Simulation summary

a shorted capacitor of wurtzite Al0.67Sc0.33N (0001) on Ti-ended TiN(111) and under W(110), 8 cation planes thick, ordered alloy with zigzag chains of the rarer cation, rock-salt TiN and bcc W strained to fit the film, abrupt single-domain model, polarized toward the top interface by TASK on r²SCAN+rVV10 geometries (remark: the same calculation in HSE06 missed its lab check; the bottom electrode is strained by up to 5.6%) -> n-type SBH (polarization away from the interface) 0.94 eV, electron barrier Φ_e at the interface with positive bound polarization charge 1.87 eV, p-type SBH (polarization away from the interface) 3.08 eV, hole Schottky barrier height with polarization pointing toward the interface 2.14 eV
a shorted capacitor of monoclinic (P21/c) ZrO2 (001) between O-ended RuO2(100) electrodes, 8 cation planes thick, clamped to the polar phase's lattice, twofold axis a along the polar phase's long axis, rutile RuO2 strained to fit the film, abrupt single-domain model by RPBE on r²SCAN+rVV10 geometries (remark: the same calculation in HSE06 missed its lab check; an electrode reconstructed) -> Schottky barrier for electrons, averaged over the two electrodes 2.26 eV, hole barrier height averaged over both interfaces 1.50 eV
ferroelectric o-phase (Pca21) HfO2 (001) layer between two grounded W (110) contacts, 8 cation planes thick, bcc W strained to fit the film, abrupt single-domain model, polarization counted from cubic fluorite, with 1 O added for each outermost cation at its top interface, polarized away from the top interface by LDA on r²SCAN+rVV10 geometries (remark: the same calculation in HSE06 missed its lab check) -> n-type SBH (polarization away from the interface) 1.73 eV, electron barrier Φ_e at the interface with positive bound polarization charge 1.93 eV, p-type SBH (polarization away from the interface) 2.57 eV, hole Schottky barrier height with polarization pointing toward the interface 2.37 eV
a shorted capacitor of polar (Pca21) HfO2 (001) between Zr(0001) electrodes, 8 cation planes thick, hcp Zr strained to fit the film, abrupt single-domain model, polarization counted from cubic fluorite by TASK on r²SCAN+rVV10 geometries (remark: the same calculation in HSE06 missed its lab check; the electrode is strained by up to 7.1%; an electrode reconstructed) -> n-type SBH (polarization away from the interface) 1.46 eV, electron barrier Φ_e at the interface with positive bound polarization charge 1.64 eV, p-type SBH (polarization away from the interface) 4.38 eV, hole Schottky barrier height with polarization pointing toward the interface 4.19 eV
a shorted capacitor of wurtzite Al0.67Sc0.33N (0001) between Ti-ended TiN(111) electrodes, 8 cation planes thick, ordered alloy with zigzag chains of the rarer cation, rock-salt TiN strained to fit the film, single domain, with Y in place of all the outermost cations at its top interface, polarized toward the top interface by HSE06 band edges on the r²SCAN+rVV10 line-up (remark: this method missed its lab check; the electrode is strained by up to 5.6%; an interface reacted) -> n-type SBH (polarization away from the interface) 1.09 eV, electron barrier Φ_e at the interface with positive bound polarization charge 1.39 eV, p-type SBH (polarization away from the interface) 3.19 eV, hole Schottky barrier height with polarization pointing toward the interface 2.89 eV
a shorted capacitor of polar (Pca21) ZrO2 (001) between Ti-ended TiN(111) electrodes, 8 cation planes thick, rock-salt TiN strained to fit the film, abrupt single-domain model, polarization counted from cubic fluorite, with 1/2 H added for each outermost cation at its top interface, polarized toward the top interface by PBEsol with a finer k-mesh on r²SCAN+rVV10 geometries (remark: the same calculation in HSE06 missed its lab check) -> n-type SBH (polarization away from the interface) 0.77 eV, electron barrier Φ_e at the interface with positive bound polarization charge 0.52 eV, p-type SBH (polarization away from the interface) 3.08 eV, hole Schottky barrier height with polarization pointing toward the interface 3.33 eV
(001)-oriented polar orthorhombic Hf0.5Zr0.5O2 film (space group Pca2_1) between two short-circuited CoSi2(110) electrodes, 8 cation layers thick, ordered alloy, fluorite-type CoSi2 strained to match the film, abrupt interfaces, single domain, polarization referenced to cubic fluorite by r²SCAN+rVV10 (remark: the same calculation in HSE06 missed its lab check) -> electron barrier Φ_e at the interface with positive bound polarization charge 1.99 eV
a shorted capacitor of polar (Pca21) Hf0.5Zr0.5O2 (001) between O-ended RuO2(100) electrodes, 8 cation planes thick, ordered alloy, rutile RuO2 strained to fit the film, abrupt single-domain model, polarization counted from cubic fluorite, with 1 O removed for each outermost cation at its top interface, polarized away from the top interface by RPBE on r²SCAN+rVV10 geometries (remark: the same calculation in HSE06 missed its lab check; an electrode reconstructed; sensitive to spin) -> n-type SBH (polarization away from the interface) 1.98 eV, electron barrier Φ_e at the interface with positive bound polarization charge 1.59 eV, p-type SBH (polarization away from the interface) 2.17 eV, hole Schottky barrier height with polarization pointing toward the interface 2.55 eV
a shorted capacitor of polar (Pca21) Hf0.5Zr0.5O2 (001) between Ti-ended TiN(111) electrodes, 8 cation planes thick, ordered alloy, rock-salt TiN strained to fit the film, abrupt single-domain model, polarization counted from cubic fluorite, with Sc in place of all the outermost cations and 1/2 O removed for each outermost cation at its top interface, polarized toward the top interface by PBEsol with a finer k-mesh on r²SCAN+rVV10 geometries (remark: the same calculation in HSE06 missed its lab check; a band edge may be pinned at the Fermi level; electrons in the film probably pin an interface's barrier; the film became distorted at an interface) -> n-type SBH (polarization away from the interface) 0.69 eV, electron barrier Φ_e at the interface with positive bound polarization charge 0.32 eV, p-type SBH (polarization away from the interface) 3.34 eV, hole Schottky barrier height with polarization pointing toward the interface 3.71 eV
ferroelectric t-PbZr0.5Ti0.5O3(001) (P4mm) between (001)-oriented rhodium plates with no voltage across them, 17 cation planes, PbO-terminated, ordered alloy, fcc Rh strained to the film, single domain by LDA on r²SCAN+rVV10 geometries (remark: the same calculation in HSE06 missed its lab check; the electrode is strained by up to 6.0%; an interface reacted) -> n-type SBH (polarization away from the interface) 0.97 eV, electron barrier Φ_e at the interface with positive bound polarization charge 0.99 eV, p-type SBH (polarization away from the interface) 1.36 eV, hole Schottky barrier height with polarization pointing toward the interface 1.34 eV
ferroelectric o-phase (Pca21) Hf0.5Zr0.5O2 (111) layer between two grounded Ru (0001) contacts, 6 cation planes thick, ordered alloy, hcp Ru strained to fit the film, abrupt single-domain model, polarization counted from cubic fluorite, with Sn in place of all the outermost cations at its top interface, polarized away from the top interface by RPBE on r²SCAN+rVV10 geometries (remark: the same calculation in HSE06 missed its lab check; the film became distorted at an interface) -> n-type SBH (polarization away from the interface) 2.26 eV, electron barrier Φ_e at the interface with positive bound polarization charge 1.89 eV, p-type SBH (polarization away from the interface) 1.82 eV, hole Schottky barrier height with polarization pointing toward the interface 2.18 eV
w-Al0.67Sc0.33N(0001) capacitor (Mo(110) electrodes, shorted, V = 0), 8 cation planes thick, ordered alloy with zigzag chains of the rarer cation, bcc Mo strained to fit the film, single domain, with Ti in place of the metal of the electrode's first plane at its top interface, polarized toward the top interface by r²SCAN+rVV10 (remark: the same calculation in HSE06 missed its lab check; an interface reacted) -> n-type SBH (polarization away from the interface) 1.06 eV, electron barrier Φ_e at the interface with positive bound polarization charge 0.86 eV, p-type SBH (polarization away from the interface) 2.24 eV, hole Schottky barrier height with polarization pointing toward the interface 2.44 eV
ferroelectric o-phase (Pca21) ZrO2 (111) layer between two grounded Ru (0001) contacts, t = 8 cation layers, hcp Ru strained to film, monodomain, abrupt interfaces, P = 0 for cubic fluorite by RPBE on r²SCAN+rVV10 geometries (remark: the same calculation in HSE06 missed its lab check) -> n-type SBH (polarization away from the interface) 1.44 eV, electron barrier Φ_e at the interface with positive bound polarization charge 1.67 eV, p-type SBH (polarization away from the interface) 2.48 eV, hole Schottky barrier height with polarization pointing toward the interface 2.25 eV
shorted capacitor of tetragonal (P4mm) PbTiO3 (001) on SrO-ended SrRuO3(001) and under Pd(001), 17 cation planes thick, ending in TiO2, cubic perovskite SrRuO3 and fcc Pd strained to fit the film, abrupt single-domain model, polarized toward the top interface by PBEsol with a finer k-mesh on r²SCAN+rVV10 geometries (remark: the same calculation in HSE06 missed its lab check; sensitive to spin; a band edge is near the Fermi level in r2SCAN+rVV10, so carriers may spill into the film) -> n-type SBH (polarization away from the interface) 1.11 eV, electron barrier Φ_e at the interface with positive bound polarization charge -0.05 eV, p-type SBH (polarization away from the interface) 0.46 eV, hole Schottky barrier height with polarization pointing toward the interface 1.63 eV
a shorted capacitor of wurtzite Al0.67Sc0.33N (0001) between Pt(111) electrodes, 8 cation planes thick, ordered alloy with zigzag chains of the rarer cation, fcc Pt strained to fit the film, abrupt single-domain model, with Ru in place of the metal of the electrode's first plane at its top interface, polarized toward the top interface by RPBE on r²SCAN+rVV10 geometries (remark: the same calculation in HSE06 missed its lab check) -> n-type SBH (polarization away from the interface) 1.61 eV, electron barrier Φ_e at the interface with positive bound polarization charge 1.63 eV, p-type SBH (polarization away from the interface) 1.33 eV, hole Schottky barrier height with polarization pointing toward the interface 1.32 eV
ferroelectric o-phase (Pca21) Hf0.5Zr0.5O2 (001) layer between two grounded Ni (111) contacts, thickness = 8 cation planes, ordered alloy configuration, misfit strain applied to the fcc Ni electrodes, abrupt interfaces and a single domain assumed, polarization w.r.t. nonpolar cubic fluorite by PBEsol with a finer k-mesh on r²SCAN+rVV10 geometries (remark: the same calculation in HSE06 missed its lab check) -> n-type SBH (polarization away from the interface) 1.60 eV, electron barrier Φ_e at the interface with positive bound polarization charge 2.26 eV, p-type SBH (polarization away from the interface) 2.46 eV, hole Schottky barrier height with polarization pointing toward the interface 1.79 eV
short-circuited TiN(111)/Pca2_1-HfO2(001)/TiN(111) heterostructure with each electrode terminated by its Ti plane, 8 cation planes thick, rock-salt TiN strained to fit the film, abrupt single-domain model, polarization counted from cubic fluorite, with 1/2 O added and 1/2 H added for each outermost cation at its top interface, polarized toward the top interface by TASK on r²SCAN+rVV10 geometries (remark: the same calculation in HSE06 missed its lab check) -> n-type SBH (polarization away from the interface) 1.49 eV, electron barrier Φ_e at the interface with positive bound polarization charge 1.46 eV, p-type SBH (polarization away from the interface) 4.36 eV, hole Schottky barrier height with polarization pointing toward the interface 4.39 eV